{"formula": "Hf₂Zr₂MoC₅", "sg": "#160", "case": "neutral C vacancy (site 4 of 5), calculated in a cell of 30 atoms", "xc": "PBEsol", "D(E) averaged from about 0.4 eV below to about 0.4 eV above E_F [states/eV per atom]": 0.249}
{"formula": "In₃Ga₃P₄As₂", "sg": "#25", "case": "neutral In vacancy (next to 4 P), 24-atom cell, μ_i = μ_i(pure element)", "xc": "r2SCAN", "energy of formation [eV]": 4.6}
{"formula": "MnPt₈", "sg": "#139", "xc": "r2SCAN", "lattice parameter a [Å]": 8.331, "cell parameter along the c axis [Å]": 3.926}
{"formula": "TiTaSb", "sg": "#139", "xc": "r²SCAN+SOC", "V/N [Å^3/atom]": 19}